{"formula": "Cu3Mn3O16Te2", "sg": "Cm, #8", "xc": "r2SCAN+U", "ρ × λ (worst axis) [×10⁻¹⁶ Ω m²]": 762, "spin polarization P of the electric current [%]": 100}
{"formula": "SrAlSi", "sg": "I41md", "xc": "r²SCAN", "ρ × λ (worst axis) [×10⁻¹⁶ Ω m²]": 23.4}